Calculated properties

crystal; symmetry; case; theory; remark; result; measured
AuScTe2; #160; -; PET-OMat-S (machine-learned potential); -; "C44 1.57 GPa; isotropic Poisson ratio (VRH) 0.365; polycrystalline longitudinal sound velocity 1.751 km/s; transverse wave speed cT in a polycrystalline solid 0.809 km/s; Debye temperature derived from elastic moduli 83.63 K"; -
Al2NP; #156; under an applied pressure of 10 GPa; DFT (LDA); without LO-TO splitting; highest optical phonon frequency at Γ 706 cm^-1; -
AuGaSn2O6; R3; -; DFT-PBEsol; -; ΔHf -1.3 eV/atom; -
Fe2Co2PtNi; P4/mmm; -; AM05; doubtful: it includes the strain energy of another functional's geometry; ΔHf 0.0 eV/atom; -
ordered AlAs0.5Sb0.5; #115; uniaxial strain ∥ [100]: -3%, transverse dimensions constant; SevenNet-l3i5 (machine-learned potential); -; "strain energy Es 7.128 meV per atom; uniaxial stress (+ tensile, − compressive) -2.893 GPa"; -
AsCNaTi2; #99; lattice fixed to that of NaTi2CP; WC; doubtful; density of states within about 0.2 eV of the Fermi energy 0.421 states/eV per atom; -
SbScSnTe4; -; freestanding sheet; revTPSS; -; directional harmonic mean hole mass ⟨1/mh*⟩⁻¹ 0.209 m_e; -
MnSb; #216; -; DFT-PBEsol; -; "crystallographic density Dx 5.246 g/cm^3; mean distance to the closest neighbouring atom 2.629 Å; unit cell dimension a 6.071 Å; shortest interatomic distance involving Mn 2.629 Å"; MnSb (hexagonal, P63/mmc): density 6.9 g/cm³ (298 K)
O3SrTi; #38; -1% (010) biaxial strain; rigid-ion Morse (force field); doubtful; "strain energy Es 2.729 meV per atom; average in-plane stress (tensile positive) -3.676 GPa"; -
ordered PdGe0.5Si0.5; #26; shear strain of +1.8% between the [001] and [100] directions; DFT-PBE; -; density of states within about 0.2 eV of the Fermi energy 0.283 states/eV per atom; -
ScInS2Te; Imm2; -; DFT-PBEsol; doubtful; electron effective mass 0.72 m_e; -
NaLiTa2O6; R32; -; SevenNet-l3i5+D3(BJ) (machine-learned potential); -; cell volume per atom 11 Å³ per atom; -